Calculated properties

Formula	Symmetry	Case	Functional	Remark	¹⁴N principal hyperfine coupling constant (smallest in magnitude) [MHz]	Intermediate-magnitude principal value of the ¹⁴N hyperfine tensor [MHz]	¹⁴N hyperfine A-tensor eigenvalue with the largest absolute value [MHz]	Core-polarization contribution to the ¹⁴N isotropic hyperfine coupling constant [MHz]
beta-Si3N4	P63/m	Sn on Si's site, charge -1, spin 1/2, about Cs symmetry, nucleus: N with 3 Si at 1.74 to 1.77 Å, 3.03 Å from the atom with the most spin	HSE06	this charge is never the stable one	2.48	2.50	5.97	-0.93